First-principles data

Within optB86b-vdW, ScHfRhCo (110) in F-43m, #216 (4.5 Å thick layer) is found to have a magnetization M of 0.00 μB per atom. Within DFT-PBEsol, Nb substituting for Ta in TaMnPt2 in P4/mmm (1 in 8) (remark: doubtful: the average over energy may be far from the value at the Fermi level itself, and can even change the other way) is found to have a DOS near EF (about ±0.4 eV) of 0.468 states/eV per atom and a spin polarisation near the Fermi level of -41.59 %.